Relaxed structures from a DFT study of Zn on Hf's site near the interface of amorphous HfO2 on amorphous In3GaZn2O8

They can include metastable forms and reference structures, such as a clean host or a free molecule. Learned potentials proposed many of the starting structures, and made any amorphous part.

A periodic cell (Ga10Hf39In30O160Zn21, charge -1, net moment 1 μB), relaxed in HSE06:
260
Lattice="11 0 0 0 11 0 0 0 26.6804" pbc="T T T"
In 1.71 9.264 0.233
O 4.387 5.761 0.324
O 5.062 0.048 0.533
Ga 0.848 4.088 0.746
O 3.487 8.303 0.674
In 9.669 1.811 0.909
O 10.543 5.421 0.943
Zn 5.084 1.9 1.112
O 0.422 7.814 1.119
O 7.062 5.325 1.435
Zn 6.93 7.409 1.426
O 7.439 9.701 1.453
O 8.88 7.385 1.569
In 9.614 9.427 1.766
In 1.926 0.958 1.903
O 0.619 2.595 1.91
In 4.856 9.528 1.938
O 0.702 10.243 1.881
O 1.96 5.077 1.969
In 3.669 6.538 2.07
Zn 7.218 0.417 2.32
O 3.577 2.164 2.443
Zn 5.946 4.148 2.416
In 8.922 5.291 2.353
Ga 0.74 6.471 2.391
O 9.239 0.442 2.472
O 6.472 2.299 2.503
O 5.381 7.641 2.746
O 9.195 3.232 2.779
O 3.113 10.42 2.908
O 2.133 7.381 3.242
Zn 3.032 3.84 3.266
O 4.62 5.051 3.433
O 5.758 10.712 3.553
O 10.507 6.009 3.666
In 1.519 9.266 3.669
Zn 4.194 0.844 3.856
O 10.247 9.124 3.873
Zn 7.785 2.465 3.965
In 0.008 3.357 4.005
O 7.902 5.645 4.245
O 0.645 1.297 4.333
In 9.928 0.134 4.52
In 5.75 6.586 4.653
In 9.222 7.414 4.657
O 1.853 4.005 4.756
O 7.992 0.688 4.936
O 7.257 8.108 4.868
In 6.604 9.943 5.327
O 3.447 1.307 5.52
O 9.801 3.686 5.647
O 7.06 3.107 5.681
O 3.807 6.909 5.674
O 1.813 9.304 5.727
Ga 8.087 4.668 5.853
In 2.584 5.264 6.23
In 1.503 1.101 6.272
O 4.711 9.708 6.328
O 6.303 5.525 6.35
O 10.614 0.018 6.539
Ga 3.314 8.472 6.505
O 9.874 7.915 6.551
Ga 4.237 0.403 6.931
In 7.602 1.43 6.943
Zn 5.501 3.602 6.88
Zn 0.291 9.161 6.978
O 7.409 10.368 7.207
O 5.546 1.576 7.412
O 3.825 4.264 7.499
O 8.793 5.302 7.46
O 1.004 5.492 7.498
In 10.553 3.957 7.676
O 2.711 0.267 7.922
O 0.826 2.232 7.935
Ga 9.119 7.038 7.94
O 9.05 2.299 8.075
Zn 6.341 6.05 8.175
O 2.771 8.101 8.231
In 10.27 0.563 8.584
O 7.508 7.557 8.737
O 6.317 4.075 8.814
O 0.448 9.751 8.869
Zn 1.448 6.706 8.995
In 7.01 9.67 9.101
O 10.371 7.007 9.292
Zn 5.404 1.316 9.44
Zn 2.1 1.912 9.383
In 2.591 9.763 9.533
In 4.285 4.447 9.551
O 5.001 10.384 9.581
O 7.272 1.236 9.749
In 7.999 3.344 9.758
O 10.008 4.22 9.796
O 5.249 6.404 9.837
O 9.012 10.036 9.751
O 3.958 2.441 9.906
O 2.639 5.628 10.258
Ga 10.472 8.787 10.266
O 10.393 1.193 10.531
O 1.277 8.006 10.711
O 2.284 0.424 10.753
Ga 9.771 5.891 10.782
In 6.982 7.051 10.991
O 1.619 2.936 11.206
O 7.981 5.258 11.174
In 3.76 7.14 11.16
O 6.639 9.076 11.176
In 8.498 0.574 11.287
O 9.129 7.649 11.337
O 3.541 9.113 11.489
In 10.578 3.02 11.605
Ga 5.132 10.105 11.564
O 8.481 2.703 11.775
Zn 0.728 0.375 11.868
In 3.528 1.888 11.954
O 4.025 4.043 12.125
In 2.012 4.751 12.126
O 10.768 9.675 12.082
O 5.392 0.872 12.236
O 10.859 5.223 12.159
O 5.403 6.731 12.558
In 1.289 8.307 12.78
Zn 8.014 4.201 12.926
O 2.591 6.579 13.15
In 9.095 8.787 13.098
O 8.082 10.733 13.104
O 10.759 1.495 13.165
Ga 4.963 5.074 13.285
O 2.562 0.972 13.588
O 5.149 9.822 13.613
O 6.374 4.093 13.844
O 10.666 7.48 13.843
O 1.181 3.903 13.958
Zn 5.838 8.036 14.019
O 7.707 7.792 14.166
Hf 6.3 0.383 14.264
O 9.201 4.559 14.406
Hf 10.942 5.571 14.368
Zn 3.339 10.334 14.396
O 2.191 8.744 14.64
Zn 9.665 0.715 14.705
Hf 1.105 1.994 14.709
O 4.286 5.295 15.001
O 5.199 1.941 15.094
Hf 3.112 6.987 15.322
O 0.381 10.934 15.404
O 7.979 0.407 15.519
O 10.366 2.407 15.683
Zn 8.284 6.829 15.68
O 4.85 7.964 15.696
Hf 5.796 3.903 15.82
O 1.451 5.944 15.803
O 5.633 10.662 16.079
O 2.398 2.366 16.224
O 9.977 5.97 16.233
O 2.994 10.703 16.332
O 7.477 2.841 16.411
Hf 9.233 3.888 16.445
O 6.951 5.463 16.376
Hf 1.225 9.743 16.729
Hf 4.258 1.214 16.794
O 7.651 7.994 17.171
O 4.505 3.455 17.333
O 2.424 7.819 17.289
Hf 5.805 8.959 17.25
Hf 7.803 0.966 17.434
O 10.723 8.292 17.475
O 0.173 4.158 17.573
Hf 0.57 6.425 17.64
O 9.526 10.684 17.832
Hf 2.082 3.35 17.913
O 5.902 1.365 18.113
O 8.669 4.697 18.227
O 9.259 2.135 18.3
Hf 7.028 5.986 18.367
O 5.261 7.302 18.354
O 7.131 10.123 18.483
O 1.294 10.638 18.528
Hf 8.909 8.879 18.614
O 4.449 9.755 18.619
O 3.341 1.818 18.661
O 2.217 5.248 18.7
O 0.881 2.187 19.084
Hf 3.491 8.015 19.161
Hf 10.516 0.665 19.293
O 5.991 4.712 19.326
Hf 5.261 2.878 19.444
Hf 10.115 3.75 19.445
O 10.743 5.887 19.527
O 8.169 7.137 19.553
O 1.554 7.721 19.847
Zn 5.825 10.674 19.974
Hf 2.645 0.545 20.102
O 10.156 8.528 20.245
O 6.936 2.425 20.443
O 8.854 10.185 20.457
O 3.761 6.623 20.631
O 4.599 1.081 20.7
Hf 1.616 5.77 20.664
O 9.909 2.014 20.772
O 8.831 4.596 20.768
O 3.087 9.606 20.806
O 0.704 0.04 20.96
O 0.623 3.995 21.02
O 4.322 3.692 21.13
Hf 9.396 6.505 21.12
Hf 0.827 8.997 21.367
O 2.355 1.847 21.671
O 6.105 9.718 21.725
Hf 7.564 3.514 21.911
O 0.262 6.88 22.003
Hf 0.421 2.184 22.088
O 8.045 7.65 22.095
Hf 4.494 5.501 22.178
O 6.504 5.206 22.381
Hf 8.037 9.58 22.436
O 2.406 5.629 22.535
Hf 4.212 2.173 22.622
Hf 4.186 9.217 22.63
O 10.246 9.332 22.805
O 2.153 8.537 22.89
O 8.969 5.492 23.093
O 4.134 0.123 23.163
O 6.256 2.335 23.176
O 4.975 7.373 23.236
O 8.921 2.713 23.267
O 4.163 4.063 23.621
O 0.618 0.697 23.693
O 0.47 3.284 23.806
Hf 7.331 6.63 23.791
Hf 1.437 6.852 23.82
O 8.6 10.988 24.014
O 7.393 8.684 24.252
Hf 9.736 4.28 24.538
Hf 7.574 1.739 24.625
O 3.246 1.918 24.592
Hf 10.455 10.254 24.59
O 3.941 9.227 24.801
O 6.156 0.237 24.932
O 5.842 5.826 25.015
O 0.032 5.916 24.967
O 2.913 6.282 25.03
Hf 1.181 1.918 25.247
O 0.609 8.53 25.221
Hf 4.153 0.177 25.264
O 8.081 3.524 25.487
O 8.484 6.24 25.497
Hf 3.881 4.315 25.575
Hf 4.565 7.381 25.575
Hf 7.309 9.905 26.037
O 10.864 0.585 26.145
O 10.624 3.148 26.201
O 9.316 9.196 26.184
O 2.184 3.527 26.288
Zn 6.806 4.701 26.307
Hf 10.077 7.142 26.34
O 5.312 3.198 26.41
O 2.402 0.304 26.49
O 8.025 0.943 26.545
O 6.091 8.31 26.56

A periodic cell (Ga10Hf39In30O160Zn21, charge -1, net moment 1 μB), relaxed in HSE06:
260
Lattice="11 0 0 0 11 0 0 0 26.6804" pbc="T T T"
In 1.674 9.249 0.231
O 4.316 5.746 0.325
O 5.016 0.05 0.546
O 3.424 8.278 0.7
Ga 0.826 4.066 0.761
In 9.639 1.794 0.931
O 10.51 5.391 0.92
Zn 5.051 1.904 1.117
O 0.382 7.791 1.112
O 7.014 5.303 1.447
Zn 6.892 7.387 1.446
O 7.437 9.667 1.474
O 8.843 7.345 1.575
In 9.596 9.394 1.773
In 1.898 0.94 1.925
O 0.587 2.575 1.915
In 4.831 9.499 1.922
O 0.679 10.222 1.882
O 1.921 5.053 1.989
In 3.637 6.519 2.088
Zn 7.197 0.419 2.269
In 8.889 5.268 2.348
O 3.545 2.155 2.446
Ga 0.71 6.458 2.389
O 9.222 0.416 2.483
O 6.429 2.291 2.526
Zn 5.923 4.138 2.472
O 9.166 3.212 2.779
O 5.346 7.621 2.771
O 3.095 10.404 2.913
Zn 3.006 3.819 3.287
O 2.095 7.357 3.257
O 4.583 5.039 3.46
O 5.753 10.696 3.531
O 10.479 5.978 3.658
In 1.506 9.25 3.675
Zn 4.195 0.827 3.843
O 10.235 9.102 3.876
Zn 7.761 2.437 3.971
In 10.988 3.349 4.004
O 7.879 5.63 4.244
O 0.637 1.283 4.319
In 9.918 0.118 4.517
In 5.734 6.585 4.668
In 9.207 7.394 4.659
O 1.832 3.981 4.778
O 7.986 0.68 4.949
O 7.25 8.1 4.873
In 6.601 9.943 5.311
O 3.448 1.308 5.503
O 9.791 3.683 5.646
O 7.054 3.099 5.688
O 3.797 6.907 5.679
O 1.809 9.301 5.729
Ga 8.078 4.659 5.854
In 2.582 5.258 6.23
In 1.504 1.105 6.256
O 4.708 9.709 6.315
O 6.299 5.522 6.359
O 10.615 0.019 6.532
O 9.876 7.909 6.545
Ga 3.313 8.475 6.506
Ga 4.236 0.405 6.916
Zn 5.497 3.601 6.884
In 7.601 1.423 6.955
Zn 0.287 9.161 6.975
O 7.397 10.361 7.203
O 5.543 1.575 7.407
O 3.822 4.264 7.504
O 8.795 5.302 7.457
O 1.005 5.499 7.498
In 10.557 3.961 7.668
O 2.713 0.275 7.911
O 0.831 2.236 7.922
Ga 9.131 7.035 7.94
O 9.057 2.302 8.072
Zn 6.357 6.053 8.182
O 2.789 8.108 8.237
In 10.284 0.569 8.575
O 7.524 7.554 8.741
O 6.324 4.081 8.815
O 0.459 9.757 8.862
Zn 1.462 6.715 8.989
In 7.014 9.659 9.094
O 10.389 7.011 9.287
Zn 5.407 1.312 9.428
Zn 2.115 1.923 9.365
In 2.604 9.774 9.53
In 4.297 4.462 9.554
O 4.998 10.384 9.582
O 7.277 1.246 9.733
O 9.022 10.04 9.739
In 8.008 3.352 9.754
O 10.019 4.227 9.791
O 5.266 6.413 9.847
O 3.971 2.452 9.893
O 2.655 5.65 10.254
Ga 10.489 8.795 10.261
O 10.406 1.198 10.523
O 2.299 0.439 10.74
O 1.298 8.023 10.707
Ga 9.787 5.899 10.779
In 6.998 7.056 11.008
O 1.638 2.956 11.19
O 8 5.266 11.173
In 3.778 7.162 11.161
O 6.64 9.076 11.159
In 8.506 0.579 11.264
O 9.153 7.66 11.33
O 3.55 9.133 11.522
In 10.596 3.028 11.588
Ga 5.148 10.117 11.563
O 8.496 2.705 11.769
Zn 0.746 0.388 11.857
In 3.552 1.908 11.933
O 4.047 4.064 12.113
In 2.031 4.772 12.114
O 10.796 9.688 12.082
O 5.412 0.881 12.226
O 10.875 5.231 12.157
O 5.415 6.753 12.567
In 1.323 8.325 12.779
Zn 8.035 4.204 12.92
O 2.614 6.601 13.15
In 9.12 8.8 13.089
O 8.078 10.714 13.059
O 10.803 1.521 13.155
Ga 4.98 5.092 13.281
O 2.604 1 13.567
O 5.191 9.841 13.633
O 6.392 4.11 13.837
O 10.697 7.496 13.843
O 1.228 3.936 13.955
Zn 5.865 8.051 14.041
O 7.729 7.756 14.107
Hf 6.347 0.405 14.251
O 9.212 4.594 14.402
Hf 10.973 5.587 14.363
Zn 3.383 10.367 14.357
Zn 9.745 0.746 14.704
Hf 1.167 2.026 14.695
O 2.229 8.767 14.653
O 4.317 5.318 15.005
O 5.229 1.947 15.098
Hf 3.161 7.011 15.34
O 8.047 0.442 15.448
O 0.478 10.97 15.371
Zn 8.284 6.756 15.597
O 10.421 2.442 15.662
O 4.896 7.992 15.729
Hf 5.823 3.909 15.816
O 1.488 5.963 15.8
O 5.758 10.711 16.12
O 2.434 2.355 16.233
O 10.003 5.964 16.231
O 3.101 10.708 16.298
O 7.509 2.846 16.38
Hf 9.264 3.889 16.441
O 6.97 5.463 16.392
Hf 1.339 9.758 16.665
Hf 4.338 1.221 16.83
O 7.661 7.935 17.105
O 4.536 3.455 17.318
O 2.499 7.835 17.293
Hf 5.85 8.999 17.297
Hf 7.841 0.961 17.386
O 10.802 8.289 17.366
O 0.196 4.158 17.571
Hf 0.607 6.391 17.628
O 9.598 10.72 17.667
Hf 2.117 3.341 17.915
O 5.976 1.389 18.168
O 8.687 4.69 18.229
O 9.29 2.11 18.271
Hf 7.108 6.044 18.356
O 5.316 7.387 18.443
Hf 9.053 8.877 18.362
O 7.285 10.098 18.441
O 1.417 10.637 18.483
O 4.506 9.839 18.645
O 3.405 1.844 18.674
O 2.201 5.262 18.696
O 0.927 2.179 19.054
Hf 10.625 0.565 19.227
O 5.98 4.801 19.244
Hf 3.497 8.089 19.188
Hf 10.129 3.678 19.427
Hf 5.3 2.952 19.451
O 10.711 5.887 19.519
O 8.371 7.226 19.534
O 1.464 7.778 19.798
O 10.098 9.525 19.977
Hf 2.747 0.551 20.108
Zn 5.986 10.757 20.075
O 6.923 2.58 20.49
Hf 1.549 5.812 20.63
O 3.667 6.652 20.626
O 4.647 1.099 20.748
O 9.968 1.899 20.719
O 8.82 4.487 20.762
O 3.08 9.584 20.782
O 0.847 0.124 20.982
O 0.59 3.993 21.007
O 4.316 3.724 21.118
Hf 9.319 6.354 21.147
Hf 0.704 9.078 21.267
O 7.563 10.927 21.253
O 2.401 1.909 21.657
O 5.946 9.434 21.806
O 0.116 6.973 21.915
Hf 0.457 2.136 22.048
Hf 7.537 3.53 22.032
Hf 4.405 5.516 22.173
O 8.083 7.581 22.167
O 6.421 5.233 22.374
O 2.293 5.669 22.516
Hf 4.206 2.183 22.63
Hf 7.92 9.52 22.637
Hf 4.06 9.195 22.656
O 10.101 9.417 22.736
O 1.992 8.597 22.85
O 8.841 5.309 23.093
O 4.094 0.117 23.169
O 6.217 2.386 23.267
O 8.89 2.603 23.332
O 4.794 7.333 23.296
O 4.066 4.09 23.609
O 0.61 0.66 23.692
O 0.441 3.235 23.797
Hf 7.269 6.557 23.822
Hf 1.373 6.892 23.81
O 8.522 10.873 24.233
O 7.204 8.587 24.348
O 3.222 1.919 24.602
Hf 9.727 4.196 24.562
Hf 10.443 10.233 24.592
Hf 7.528 1.707 24.687
O 3.822 9.224 24.838
O 6.108 0.203 24.948
O 10.945 5.914 24.893
O 5.776 5.797 25.04
O 2.81 6.312 25.054
Hf 1.156 1.891 25.249
O 0.554 8.515 25.214
Hf 4.108 0.171 25.272
O 8.057 3.493 25.534
O 8.432 6.215 25.497
Hf 3.835 4.307 25.576
Hf 4.499 7.376 25.582
O 10.803 0.558 26.134
Hf 7.272 9.882 26.078
O 10.605 3.11 26.209
O 9.276 9.137 26.197
O 2.145 3.514 26.289
Zn 6.753 4.662 26.329
Hf 10.028 7.111 26.338
O 5.269 3.176 26.39
O 2.348 0.303 26.493
O 7.932 0.947 26.644
O 5.98 8.331 26.648

A periodic cell (Ga10Hf39In30O160Zn21, charge -2), relaxed in HSE06:
260
Lattice="11 0 0 0 11 0 0 0 26.6804" pbc="T T T"
O 4.373 5.786 0.34
In 1.74 9.259 0.261
O 5.056 0.071 0.575
Ga 0.855 4.088 0.767
O 3.479 8.292 0.752
O 10.539 5.412 0.938
In 9.671 1.833 0.953
Zn 5.057 1.926 1.134
O 0.425 7.806 1.144
O 7.054 5.325 1.431
Zn 6.923 7.41 1.424
O 7.453 9.673 1.47
O 8.876 7.364 1.596
In 9.622 9.414 1.79
In 1.919 0.954 1.938
O 0.622 2.607 1.938
O 0.709 10.232 1.902
O 1.96 5.078 1.984
In 4.871 9.523 1.952
In 3.67 6.542 2.106
Zn 7.221 0.453 2.209
Zn 5.951 4.16 2.437
In 8.915 5.278 2.353
Ga 0.742 6.468 2.412
O 9.246 0.429 2.489
O 3.566 2.168 2.465
O 6.453 2.313 2.524
O 9.186 3.22 2.778
O 5.392 7.635 2.773
O 3.124 10.416 2.931
Zn 3.033 3.839 3.286
O 2.125 7.362 3.289
O 4.617 5.049 3.449
O 5.788 10.727 3.531
O 10.505 5.977 3.671
In 1.529 9.26 3.677
Zn 4.22 0.842 3.859
O 10.252 9.107 3.883
Zn 7.776 2.434 3.97
In 0.012 3.352 4.011
O 7.897 5.63 4.243
O 0.66 1.283 4.322
In 9.935 0.125 4.52
In 5.761 6.586 4.668
In 9.225 7.396 4.654
O 1.853 4 4.769
O 7.271 8.102 4.876
O 8.006 0.686 4.952
In 6.622 9.948 5.3
O 3.466 1.307 5.519
O 9.796 3.665 5.64
O 7.057 3.094 5.683
O 3.818 6.903 5.67
O 1.824 9.309 5.728
Ga 8.084 4.65 5.85
In 2.596 5.261 6.235
In 1.519 1.079 6.26
O 4.723 9.702 6.298
O 6.31 5.515 6.355
O 10.626 0.005 6.527
O 9.887 7.898 6.541
Ga 3.328 8.47 6.494
Ga 4.251 0.389 6.928
Zn 5.503 3.586 6.881
In 7.605 1.415 6.954
Zn 0.299 9.146 6.969
O 7.411 10.352 7.193
O 5.554 1.565 7.411
O 8.805 5.288 7.446
O 3.834 4.257 7.498
O 1.002 5.484 7.482
In 10.559 3.942 7.669
O 2.72 0.245 7.906
O 0.836 2.219 7.91
Ga 9.121 7.025 7.926
O 9.063 2.286 8.062
Zn 6.348 6.032 8.185
O 2.784 8.086 8.209
In 10.278 0.55 8.57
O 7.514 7.539 8.718
O 6.327 4.056 8.807
O 0.455 9.74 8.848
Zn 1.456 6.692 8.978
In 7.015 9.637 9.081
O 10.376 6.99 9.273
Zn 5.42 1.293 9.442
Zn 2.102 1.897 9.365
In 2.602 9.74 9.521
In 4.301 4.428 9.557
O 5.017 10.366 9.555
O 7.29 1.226 9.735
O 9.017 10.02 9.719
In 8.009 3.324 9.756
O 10.007 4.199 9.781
O 5.262 6.385 9.844
O 3.966 2.418 9.879
O 2.645 5.61 10.22
Ga 10.47 8.772 10.236
O 10.397 1.182 10.513
O 2.287 0.405 10.726
O 1.296 8 10.661
Ga 9.761 5.87 10.758
In 6.977 7.033 11.024
O 1.618 2.916 11.154
O 7.976 5.234 11.162
In 3.756 7.116 11.161
O 6.655 9.063 11.152
In 8.513 0.549 11.276
O 9.127 7.627 11.31
O 3.565 9.099 11.454
In 10.585 2.996 11.62
Ga 5.152 10.085 11.556
Zn 0.736 0.347 11.846
O 8.485 2.679 11.77
In 3.536 1.876 11.922
O 10.764 9.649 12.032
O 4.044 4.035 12.083
In 2.016 4.721 12.081
O 10.858 5.204 12.119
O 5.399 0.862 12.204
O 5.394 6.733 12.563
In 1.287 8.278 12.726
Zn 7.994 4.17 12.918
O 10.754 1.442 13.142
O 2.578 6.535 13.075
In 9.099 8.764 13.077
O 8.086 10.695 13.081
Ga 4.944 5.072 13.28
O 2.57 0.964 13.537
O 5.181 9.815 13.601
O 6.36 4.096 13.841
O 10.675 7.456 13.804
O 1.158 3.835 13.878
O 7.7 7.723 14.089
Zn 5.83 8.024 14.065
Hf 6.306 0.399 14.256
Hf 10.946 5.532 14.312
Zn 3.359 10.341 14.339
O 9.205 4.519 14.376
O 2.264 8.737 14.495
Zn 9.693 0.662 14.715
Hf 1.112 1.944 14.69
O 4.282 5.307 14.988
O 5.193 1.944 15.095
Hf 3.083 7.016 15.309
O 0.414 10.881 15.363
O 7.981 0.437 15.475
Zn 8.262 6.781 15.622
O 10.379 2.379 15.657
O 1.461 5.83 15.713
O 4.84 7.963 15.737
Hf 5.777 3.921 15.828
O 5.664 10.689 16.071
O 2.387 2.317 16.204
O 9.983 5.962 16.168
O 3.018 10.698 16.267
O 7.484 2.868 16.379
Hf 9.256 3.868 16.425
O 6.916 5.49 16.387
Hf 1.296 9.734 16.748
Hf 4.274 1.202 16.812
O 2.249 7.816 17.065
O 7.629 7.958 17.106
O 4.441 3.485 17.282
Hf 5.771 9.01 17.291
Hf 7.8 0.991 17.404
O 10.695 8.296 17.415
O 0.168 4.146 17.537
Hf 0.599 6.416 17.534
O 9.525 10.755 17.728
Hf 2.11 3.369 17.863
O 5.929 1.435 18.104
O 8.696 4.74 18.195
O 9.273 2.165 18.259
Hf 7.089 6.055 18.35
Hf 8.976 8.901 18.408
O 7.202 10.123 18.438
O 5.354 7.419 18.507
O 4.399 9.885 18.538
O 1.307 10.699 18.515
O 2.16 5.255 18.648
O 3.382 1.883 18.658
O 0.937 2.222 19.103
O 5.985 4.747 19.186
Hf 10.546 0.638 19.256
Hf 5.282 2.923 19.447
Hf 10.126 3.751 19.409
O 10.744 5.967 19.484
O 8.345 7.236 19.539
Hf 3.812 8.216 19.63
O 1.668 7.835 19.87
O 10.073 9.521 20.034
Hf 2.603 0.705 20.122
Zn 5.901 10.636 20.21
O 6.917 2.53 20.484
Hf 1.595 5.856 20.593
O 3.684 6.413 20.62
O 4.577 1.091 20.741
O 9.89 2.028 20.713
O 8.78 4.563 20.728
O 2.786 9.819 20.901
O 0.692 0.266 21.019
O 0.543 4.06 21.029
Hf 9.353 6.404 21.124
O 5.063 8.849 21.071
O 4.402 3.694 21.182
Hf 0.758 9.15 21.229
O 7.361 10.636 21.421
O 2.365 1.981 21.733
O 0.151 7.029 21.893
Hf 7.549 3.529 21.985
Hf 0.388 2.22 22.06
O 8.105 7.626 22.146
Hf 4.423 5.488 22.245
O 6.455 5.255 22.387
O 2.289 5.665 22.535
Hf 4.233 2.153 22.635
Hf 3.924 9.196 22.692
Hf 8.221 9.566 22.665
O 10.27 9.459 22.815
O 1.988 8.595 22.899
O 8.894 5.369 23.098
O 4.266 0.087 23.186
O 6.258 2.406 23.28
O 8.941 2.639 23.301
O 4.754 7.371 23.367
O 0.642 0.708 23.737
O 4.065 4.058 23.656
O 0.469 3.285 23.833
Hf 7.31 6.605 23.806
Hf 1.38 6.871 23.808
O 7.264 8.664 24.288
O 8.641 10.927 24.296
O 3.242 1.866 24.602
Hf 9.752 4.231 24.554
Hf 7.579 1.728 24.68
Hf 10.548 10.274 24.682
O 10.964 5.933 24.924
O 3.773 9.255 24.928
O 6.173 0.236 24.989
O 5.802 5.817 25.02
O 2.817 6.311 25.086
Hf 4.165 0.177 25.306
Hf 1.206 1.927 25.262
O 0.604 8.526 25.27
O 8.086 3.52 25.519
O 8.451 6.283 25.503
Hf 3.867 4.35 25.609
Hf 4.513 7.398 25.584
Hf 7.328 9.896 26.063
O 10.878 0.601 26.204
O 10.632 3.148 26.226
O 9.328 9.164 26.231
O 2.194 3.527 26.315
Zn 6.788 4.698 26.307
O 5.292 3.214 26.43
Hf 10.068 7.133 26.366
O 2.4 0.322 26.539
O 6.041 8.338 26.592
O 7.973 0.984 26.672
